Simulation summary

compound & symmetry & functional & K$_{0}$ [GPa] \\
\hline
mercury indium selenide (HgIn$_{2}$Se$_{4}$) & I-42m, no. 121 & DFT (r2SCAN) & 32 \\
Ge5P12Se5 & Pm & r2SCAN+rVV10 & 29 \\
Zr$_{2}$SiS$_{2}$ & P4/nmm, no. 129 & DFT (r2SCAN) & 103 \\
Ca$_{2}$PbZr$_{3}$O$_{9}$ (calcium lead zirconium oxide) & Pnma, no. 62 & DFT (r2SCAN) & 163 \\